Simulation summary

According to GGA-PBE, a (10-10) slab of PdCo2 [P63/mmc, no. 194] (14.5 Å film) has a work function of 4.46 eV.